PET-OMat-S (machine-learned potential) predicts that intermetallic SrCoNi₄ [P-6m2] has a lowest Γ-point phonon frequency excluding acoustic modes (imaginary reported as negative) of 91.26 cm⁻¹. PBEsol gives gallium phosphide (GaP) [R-3m] ([11-20]–[1-100] shear strain: +4.5%) an E_strained − E_unstrained of 6.914 meV atom⁻¹ and a shear component of the stress tensor of 2.434 GPa. r2SCAN+D4 predicts that potassium mercury fluoride (KHg₂F₅) [Immm] (remark: doubtful: it includes the strain energy of another functional's geometry) has a heat of formation of -1.96 eV atom⁻¹. TASK gives C₆H₄F₄Br₂As₂ [P-1] a calculated energy gap of 2.79 eV. HSE06 gives tungsten ruthenium silicide (WRu₆Si₅) [Cmmm] a N(E) within ~0.4 eV of EF of 0.453 states/eV per atom. SCAN+rVV10 gives InBP2 [P3m1] (-0.75% biaxial strain in the (0001) plane) a N(E) within ~0.2 eV of EF of 0.112 states/eV per atom. TM gives Ti5Fe4Rh [P4/mmm] a volume per atom of 13.0 Å^3/atom. optB88-vdW predicts that CCl₃F₃Si [C2/m] (under 6 GPa pressure) (remark: without LO-TO splitting) has a top zone-centre optical mode of 1181 cm⁻¹. PET-OMat-S (machine-learned potential) predicts that intermetallic W₃Nb₃Pt₂ [Pmm2] has a GH of 92.41 GPa, a VRH Young's modulus of 245.6 GPa, a Poisson's ratio from the Hill-averaged bulk and shear moduli of 0.329, a vL (polycrystal) of 4.892 km/s, a polycrystalline shear wave velocity of 2.472 km/s and an elastic Debye temperature θD of 322.5 K. LDA gives potassium titanium lead oxide (KTi₂PbO₆) [C2/c] a N(E) within ~0.4 eV of EF of 0.210 states/eV per atom. PBEsol predicts that BaSrAu3 [Amm2] (at 4 GPa) has a N(E) within ~0.2 eV of EF of 0.451 states/eV per atom. MEAM (force field) predicts that intermetallic MoPt₄ [I4/m] (ε_biax = +2.4% in the (001) plane) has an E_strained − E_unstrained of 12.09 meV atom⁻¹ and a mean biaxial stress (tension positive) of 4.941 GPa. HSE06 predicts that HfMoSi₂C₄ [P3m1] (in the unit cell of TiMoSi₂C₄) has a N(E) within ~0.2 eV of EF of 0.145 states/eV per atom. GFN1-xTB (tight binding) gives WMo2Se6 [P-6m2] (-1.5% biaxial strain in the (0001) plane) (remark: doubtful: it relaxed to a cell whose proportions differ from the given one's by over 8%) a calculated Eg^dir of 1.357 eV. rVV10 gives C4Cl6 [C2/m] (at 6 GPa) a calculated energy gap of 2.88 eV. HSE06+D3 predicts that Xe [Fm-3m] has a bulk modulus B0 of 2 GPa. As measured, Xe (fcc, Fm-3m) has a bulk modulus of 3.6 GPa.